Simulation summary

Formula; Case; Theory; Remark; Change in the vacuum level from the unmodified surface, with potentials aligned deep in the slab [eV]
initially bare amorphous HfO2 surface at an adsorbed HF coverage of 0.8 nm⁻²; surface area of 1.20 nm² per cell; r²SCAN+rVV10; one patch of a glass that a learned potential made; -0.05
restructured a-SiO2 terminated by free OH after adsorption of 0.7 HF molecules per nm²; surface area of 1.45 nm² per cell; HSE06//r²SCAN+rVV10; "a rebuilt layer, which a real surface needn't reach; one patch of a glass that a learned potential made"; 0.44
Si(100)-p(2×2) + 1.7 HBr/nm², adsorbed on the bare buckled-dimer surface; surface area of 1.18 nm² per cell; HSE06//r²SCAN+rVV10; r2SCAN+rVV10 missed its lab check on level shifts; 0.15
hydroxylated α-Al2O3(0001), with 15.3 bridging OH per nm², after adsorbing 2.9 HF per nm²; 1.37 nm² cell; rev-vdW-DF2//r²SCAN+rVV10; a rebuilt layer, which a real surface needn't reach; 0.86
a rearranged form of amorphous Si3N4 with NH2 and NH, after replacing 1.7 NH2 per nm² by F; 1.16 nm² cell; RPBE//r²SCAN+rVV10; one patch of a glass that a learned potential made; 0.40
AlN(10-10), with one OH on each top Al and one H on each top N, after adsorbing 6.5 HF per nm²; surface area of 0.93 nm² per cell; HSE06//r²SCAN+rVV10; "a rebuilt layer, which a real surface needn't reach; the starting surface has a lower form"; -1.44